Compound, Space group, System, Theory, Remark, Result
reactant complex of the gas-phase silylation MoO2(acac)2 + SiHCl3 → MoO2(SiCl3)(acac) + Hacac, -, "singlet; Hacac: acetylacetone (enol), acac: acetylacetonate", PW6B95-D3(BJ)//ωB97X-D3(BJ), not checked against measurements, "H_rel (298 K, separated reactants as zero) -28.9 kJ/mol"
hexagonal La2O3, P-3m1, "Zr on La's site next to interstitial O, charge 0, spin 1/2, about Cs symmetry, nucleus: La with 7 O at 2.37 to 2.71 Å, 2.55 Å from the atom with the most spin, mean of 2 alike", r2SCAN on HSE06 geometries, this charge is never the stable one, site spin magnetisation (Voronoi-cell integration) -0.002 electrons
glassy Ta3N5, -, "reaction Ta-N + H2 → Ta-H + H-N of one molecule with one Ta-N bond, at a typical 2.18 Å bond making Ta–N–Ta angles of 92° and 95°, target Ta bonded to 6 N, leaving N to 3 Ta", r2SCAN+rVV10, a learned potential made the glass; other bonds change too; the attacked bond doesn't fully break, ΔZPE of reaction (vs. free molecule + bare glass) 0.27 eV
interstitial oxygen near the HfO2/Si(001) heterointerface, -, "lower Si(001)/HfO2 interface 2, 0.9 Å into the Si, charge 0 bonded to 2 Si, charge -2 bonded to 2 Si", HSE06, one site in one model; the defect moves or rebonds away from this site, "net spin magnetic moment in charge state -2 0.00 μ_B; shortest bond length of the O atom, to Si, charge state -2 1.615 Å; IAO charge on the oxygen atom (q = -2) -0.92 e"
β-Si3N4(0001) functionalized with 6.0 NH2 and 6.0 NH per square nanometer, -, "reaction N-H* + N-Ti(NMe2)3* → (N)2Ti(NMe2)2* + HNMe2 (later ligand exchange; following N-H* + Ti(NMe2)4 → N-Ti(NMe2)3* + HNMe2; the grafted Ti is bonded to one NH of the surface), in-plane supercell area of 1.50 nm²", r2SCAN+rVV10, not checked against measurements, best-site reaction energy to the separated products 0.55 eV
"hydroxyl-terminated α-Al2O3(0001), 15.3 bridging OH per nm²", -, "reaction CoCp(CO)2 → Co(C5H5)(CO)* + CO (neutral ligand's displacement), A = 1.37 nm² per surface cell", transition-state theory on HSE06-D3(BJ)//r2SCAN+rVV10, not checked against measurements; a spin crossing wasn't calculated; a structure isn't fully relaxed; its electronic state is in doubt, log10 of the rate in s⁻¹ per unoccupied site for gas-phase reactant at 1 Torr crossing the barrier at 100 °C -7.3; log10 of the rate in s⁻¹ per unoccupied site for gas-phase reactant at 1 Torr crossing the barrier at 200 °C -5.5; log10 of the rate in s⁻¹ per unoccupied site for gas-phase reactant at 1 Torr crossing the barrier at 300 °C -4.3; log10 of the rate in s⁻¹ per unoccupied site for gas-phase reactant at 1 Torr crossing the barrier at 400 °C -3.5; log10 k_ads→TS (k in s⁻¹) at 100 °C -5.3; log10 k_ads→TS (k in s⁻¹) at 200 °C -1.3
In substituted at the Pd position in non-crystalline Pd80Si20, -, mean of the per-site values, r²SCAN, a learned potential made the glass, In Bader charge 0.80 e; V_Bader(In) 14.8 Å^3; magnetic moment of In 0 μ_B; nearest-neighbor distance of In 2.67 Å
single Pt adatom at a close-packed step on the Al(100) surface, -, -, transition-state theory on RPBE with r2SCAN+rVV10's prefactor, "the same calculation in r2SCAN+rVV10 missed its lab check on barriers; the prefactor is assumed, and may be tenfold off; only a scale, as the barrier is under 3 kT", on-terrace surface-diffusion hopping rate per path at 25 °C 1.3e+12 s⁻¹; on-terrace surface-diffusion hopping rate per path at 100 °C 1.6e+12 s⁻¹; on-terrace surface-diffusion hopping rate per path at 250 °C 1.9e+12 s⁻¹; on-terrace surface-diffusion hopping rate per path at 400 °C 2.2e+12 s⁻¹
encounter complex in the gas-phase protolytic reaction of Rh(CH2CHCH2)(CO)2 with PH3 yielding Rh(PH2)(CO)2 and CH3CHCH2, -, singlet state, PW6B95-D3(BJ)//ωB97X-D3(BJ), not checked against measurements, "H_rel (298 K, separated reactants as zero) -31.1 kJ/mol"
surface reaction CH3CH(CH3)OH* → CH3C(CH3)OH* + H* on the (111) face of iridium at an initial methylcyclopentadienyl (MeCp) coverage of 1.9 nm⁻², -, in-plane cell area 1.61 nm², harmonic transition-state theory on r2SCAN+rVV10//rev-vdW-DF2, "the same calculation in rev-vdW-DF2 missed its lab check on clean surfaces' barriers; may be too fast, as any rise to the separated fragments isn't counted", log10 k_fwd (s⁻¹) at 200 °C 7.0; log10 k_fwd (s⁻¹) at 300 °C 7.9; log10 k_fwd (s⁻¹) at 400 °C 8.6
"vacancy-compensated Gd-doped Pca2₁ HfO2, Gd on 6.25% of cation sites and vacancies on 1.56% of O sites", -, "(001) film, -3% biaxial strain, one Hf30Gd2O63 SQS, lowest-barrier unconstrained switching path found, 32 f.u.", r2SCAN+rVV10, 4f levels left out, transition-state volume per cation 32.32 Å^3; calculated VBM–CBM gap (at the transition state) 3.85 eV
one adsorbed Y atom on an Pd(100) substrate, -, -, r2SCAN+rVV10, this method missed its lab check on metal adatoms; the slab's magnetism may be an artefact, adsorption energy referenced to the isolated gas-phase atom (negative if bound) -7.249 eV
reaction CoCp2* → Co(cyclo[CCHCHCHCH])(Cp)* + H* on Co/Si-terminated CoSi(100) precovered with 5.1 CH3 per nm², -, in-plane cell area 1.56 nm², RPBE//rev-vdW-DF2, -, ΔE_TS relative to the clean surface (gas-phase reference for both) 0.89 eV
Ti-Al compound TiAl, "P4/mmm, No. 123", "L10 phase, relaxed shear along [1-10] on the (110) plane", r²SCAN, "run without spin, though a magnetic state lies lower at the highest stress", "lowest phonon frequency on a small supercell's q-grid at shear strain γ = 21% (zone-center acoustic modes omitted, negative for an unstable mode) 1.62 THz"
wurtzite GaN, "P63mc, No. 186", "Si–Li complex (Si_Ga–Li_Ga), charge 0, spin 1/2, about Cs symmetry, nucleus: Ga with 4 N at 1.95 Å, 4.37 Å from the atom with the most spin, mean of 2 alike", DD-PBE0 on HSE06 geometries, the isotropic part lacks core polarization, gallium-69 contact hyperfine constant -7.33 MHz; anisotropic part (A∥ − a_iso)/2 of the ⁶⁹Ga hyperfine interaction 0.89 MHz
initially bare rutile GeO2(110) surface at HBr coverage of 0.9 nm⁻², -, surface area of 1.07 nm² per cell, r2SCAN+rVV10, sensitive to the slab's thickness, "q_H from Bader charge analysis, averaged over added H with 1 O in the first coordination shell 0.62 e; d_H-O (avg.), added H bound to 1 O 0.986 Å"
bare Ru(0001) surface, -, "band of the skeletal bend at C bonded to O and W (mixed with the skeletal bend at W bonded to five C and four Ru; the higher in wavenumber of 2 such; 5 modes per cell) at the reacting site before the step W(CO)5* → W(CO)4* + CO* (earlier: W(CO)6 dissociates at its bond to CO), in-plane cell area of 1.0 nm²", r2SCAN+rVV10, -, contrib. of named motion to band 46 %
CH3C(CH2)NCCH3 adsorbed on θ-CuAl2(101) (Al/Cu-terminated), -, -, rev-vdW-DF2, this method missed its lab check, E_f [CH4(g)/NH3(g)/H2(g) reference] 4.87 eV
ordered inverse spinel Zn2SnO4, "P4122, No. 91", "Ti substitutional on Sn (Ti_Sn), dopant-favourable growth limit, (Δμ_Ti, Δμ_Sn) = (-7.87, -3.41) eV with respect to the elements", r2SCAN with HSE06 band edges, not checked against measurements, ΔE_f(q = 0) with the Fermi energy at the VBM 0.20 eV; defect formation energy E^f for a mid-gap Fermi level 0.20 eV
MoO2Cl2* + B* → MoO2Cl* + BCl* on Mo(321) (16.2 B/nm² precoverage), -, in-plane cell area 1.11 nm², harmonic transition-state theory on RPBE//rev-vdW-DF2, "it may split as it lands; the barrier may be far too high, as the path may not begin at the reactant's lowest pose; the surface itself rearranges; the layer rearranges into a higher form than its reference, and a lower one may exist; the search may have missed a lower arrangement of the layer; may be too fast, as any rise to the separated fragments isn't counted", "log₁₀(k_1/s⁻¹), forward step, per site with θ = 1 for each adsorbed reactant, T = 200 °C -1.6; log₁₀(k_1/s⁻¹), forward step, per site with θ = 1 for each adsorbed reactant, T = 300 °C 0.9; log₁₀(k_1/s⁻¹), forward step, per site with θ = 1 for each adsorbed reactant, T = 400 °C 2.7"
amorphous In-Zn oxide (In:Zn = 2:1), -, "O atom (bonded to 2 In and 2 Zn; 3.99 Å from the defect) at an O vacancy with one H 3.3 Å away (charge -1; as H on metal; the missing O was bonded to 3 In and 1 Zn; the metals nearest to the vacant site are In at 1.8 Å, In at 1.9 Å, In at 2.0 Å, In at 3.4 Å and In at 3.5 Å)", r²SCAN, "not checked against measurements; a learned potential made the glass; metals trap two of the electrons, and in HSE06 such forms are almost never as stable as charge +1; without the cell's charged background, about 0.2 eV higher per unit of positive charge; with the core hole its sign may differ", "O 1s binding energy shift in the initial-state approximation, relative to the O mean in the pristine film 0.35 eV; initial-state ΔBE(O 1s) vs. the same atom without the defect 0.01 eV"
CoAl(110)/wz-AlN(0001)/CoAl(110) stack in short circuit, -, "8 cation planes thick, CsCl-type CoAl strained to fit the film, abrupt single-domain model, polarized from bottom to top, with one N vacancy in the outermost layer at the bottom interface, one per 42 Å², neutral cell, planes counted from the interface that the polarization points away from", r2SCAN+rVV10, not checked against measurements, local cation–anion polar displacement normal to the interface at cation plane 8 0.64 Å
one Sn interstitial in carbon-doped oxide (SiCOH) with a methyl-to-Si ratio of 1/3, -, average of the lowest-energy sites of the cells, r2SCAN+rVV10 on r2SCAN geometries, not checked against measurements; the glass is a bond-switching model, transition level ε(1+/2+) measured from the VBM 2.10 eV; transition level ε(0/1+) measured from the VBM 2.94 eV
the reaction Al(CH3)2Cl2* → Al(CH3)Cl2* + CH3* on Al-terminated NiAl(100), -, -, rev-vdW-DF2, "the barrier may be too low, as DFT didn't follow the whole path", TS Al···C distance (bond cleavage) 2.27 Å; magnitude of the imaginary frequency at the transition state in the rigid-slab approximation 40 cm⁻¹; Bader charge on the adsorbate in the transition state (net) -1.23 e; change in forward activation energy on including zero-point energy 0.00 eV
elementary step PtF6* + H* → PtF5* + HF* on Pt(111), -, -, RPBE//rev-vdW-DF2, this method puts whole depositions too far uphill, ΔE_r (each adsorbed species calculated separately) -0.73 eV
non-crystalline In-Zn oxide of metal composition In:Zn = 1:2, -, "O atom (bonded to 5 Zn; to 4 Zn without the defect; 2.93 Å from the defect) at an O vacancy holding one H (charge +1; as H on metal; the missing O was bonded to 5 Zn; nearest metals Zn at 1.9 Å, Zn at 2.0 Å, Zn at 2.1 Å, Zn at 2.4 Å and Zn at 2.5 Å)", LAK on r2SCAN geometries, such values missed their lab check; a learned potential made the glass, electric quadrupole coupling constant C_Q of the O-17 nucleus 2.61 MHz
Mo-Al compound Mo3Al, "Pm-3n, No. 223", "structure type Cr3Si, shear plane (001), shear direction [110], other σ_ij = 0", r²SCAN, this method missed its lab check, theoretical strength in shear τ_th (first local maximum of the Cauchy stress) 22.7 GPa; ratio of ideal shear strength to shear modulus 0.203
non-crystalline Ga-Zn oxide of metal composition Ga:Zn = 2:1, -, "Zn atom (bonded to 4 O; 3.28 Å from the defect) at interstitial H (charge +1; as a hydroxyl; nearest metals Ga at 2.3 Å, Zn at 2.6 Å, Zn at 2.6 Å, Ga at 3.1 Å and Zn at 3.1 Å)", HSE06 on r2SCAN geometries, such values missed their lab check; a learned potential made the glass, electric quadrupole interaction constant C_Q(⁶⁷Zn) 22.7 MHz
the gas-phase oxidative addition CuCl + GeH4 → CuH(GeH3)Cl, -, -, transition-state theory with Eckart tunneling on PBE0-D3(BJ)//ωB97X-D3(BJ), "the same calculation in ωB97M-V missed its lab check on rates; needs a change of spin, so may be far slower; may be far slower at low pressure; a path in another spin may be far faster", log10 of the HPL rate coefficient (cm³ molecule⁻¹ s⁻¹) on the triplet PES at 100 °C -41.7; log10 of the HPL rate coefficient (cm³ molecule⁻¹ s⁻¹) on the triplet PES at 200 °C -35.1; log10 of the HPL rate coefficient (cm³ molecule⁻¹ s⁻¹) on the triplet PES at 300 °C -30.8; log10 of the HPL rate coefficient (cm³ molecule⁻¹ s⁻¹) on the triplet PES at 400 °C -27.7
amorphous In-Ga-Zn-O (In:Ga:Zn = 3:1:2), -, "O atom (bonded to 2 In and 1 Zn; 2.65 Å from the defect) at an O vacancy (charge +2; the missing O was bonded to 1 In, 1 Ga and 1 Zn; nearest metals Zn at 1.8 Å, Ga at 2.0 Å, In at 2.6 Å, In at 3.3 Å and In at 3.4 Å)", LAK on r2SCAN geometries, such values missed their lab check; a learned potential made the glass; the structure isn't a minimum in HSE06, electric quadrupole coupling constant C_Q of the O-17 nucleus 4.42 MHz
reaction Ni(Me-amd)2* → Ni(Me-amd)* + Me-amd* on Ni/Si-terminated NiSi(111) precovered with 2.6 Si per nm², -, "1.54 nm² cell, Me-amd: N,N'-dimethylacetamidinate", rev-vdW-DF2, this method missed its lab check on clean surfaces' barriers, apparent activation energy relative to the gas-phase reactant -4.20 eV; ΔE_TS relative to the clean surface (gas-phase reference for both) 0.47 eV
reaction Al(C2H5)(MeCp)* → Al(MeCp)* + C2H5* on Al-terminated D023-ZrAl3(110), -, -, RPBE//rev-vdW-DF2, this method puts whole depositions too far uphill, ΔE_r (each adsorbed species calculated separately) -0.37 eV